{"compound": "Ti on Al's site in a stack of amorphous Al2O3 between Mo(110) electrodes", "system": "2.6 Å from the electrode's outer plane at interface 1, at a site bonded to 4 O, 8.9×10¹³ per cm²", "method": "hybrid DFT (HSE06)", "remark": "one site in one model", "ΔN_Bader of the electrode due to the defect (positive for electrons gained)": 0.34, "Bader charge on Ti [e]": 2.12}
{"compound": "polar o-ZrO2 with 6.25% of the cations replaced by Sc and 1.56% of the O sites left vacant as compensation", "system": "biaxially strained (+1%) (111) film, single Zr30Sc2O63 SQS, coherent polarization reversal, O-crossing path through Pbcm (cation planes traversed)", "method": "r2SCAN+rVV10", "average volume per cation in the transition-state structure [Å^3]": 33.76, "calculated energy gap (at the transition state) [eV]": 3.73}
{"compound": "dissociative electron attachment to gas-phase GaCl3(AsH3) yielding GaCl2(AsH3)⁻ + Cl", "method": "B2GP-PLYP-D3(BJ)//ωB97X-D3(BJ)", "remark": "not checked against measurements", "thermochemical threshold E_th(0 K) [eV]": 1.52}
{"compound": "β polymorph of Si3N4 with 4.5 NH2 and 4.5 NH per nm² on its (10-10) facet", "system": "recoil ejection of NH2 from the surface, NH2 launched as a whole along the outward normal, its N having 1 bond to surface Si and lying 0.52 Å below the outermost atom, 1.32 nm² surface cell, T = 0 K", "method": "r2SCAN+rVV10 on r2SCAN geometries", "remark": "not checked against measurements", "rigid separation energy of neutral NH2 from the surface (no atoms relaxed) [eV]": 4.79}
{"compound": "zinc-blende SiC", "system": "N at an interstitial site (N(i)), 3C polytype, charge 0, spin 1/2, about C2v symmetry, nucleus: C with 4 Si at 1.90 to 1.92 Å, 3.08 Å from the atom with the most spin, mean of 2 alike", "method": "r2SCAN on HSE06 geometries", "remark": "in a test radical the isotropic part was over 25% off the all-electron value", "isotropic HFCC for ¹³C [MHz]": 6.29, "axial component b of the carbon-13 hyperfine tensor (A∥ = a + 2b) [MHz]": 1.13}
{"compound": "HCl adsorbed on GaN(0001), with H on three in four of the top Ga atoms", "system": "not dissociated, surface concentration 0.95E14 cm-2", "method": "r2SCAN+rVV10", "remark": "the slab has an unscreened polarization field; at best metastable, as a reacted form is lower in r2SCAN+rVV10", "shortest nonbonded H···H distance between adsorbate and surface [Å]": 1.80, "largest change in Cl–H bond distance upon adsorption [Å]": 0.012}
{"compound": "anatase TiO2:Hf (1 Hf_Ti per 8 f.u.)", "system": "(001) film at +2% biaxial strain, space group P2, the ideal anatase cell's axes a ≤ b", "method": "DFT (LDA)", "remark": "not checked against measurements; includes local shifts around the defects", "average polar shift of Ti in the a direction [Å]": 0.007, "mean polar off-centring of titanium along the b axis [Å]": 0.007, "site-averaged Ti polar displacement δ_c [Å]": 0.000}
{"compound": "MgZn2-type ZrOs2", "system": "r2SCAN-relaxed structure", "method": "hybrid DFT (HSE06)", "ρ₀λ product along a (constant mean free path approximation) [×10⁻¹⁶ Ω m²]": 21.1, "product of bulk resistivity and electron mean free path for current along c, with constant mean free path [×10⁻¹⁶ Ω m²]": 11.7, "resistivity scaling figure of merit ρλ (constant-λ approximation, from orientation-averaged σ) [×10⁻¹⁶ Ω m²]": 16.7}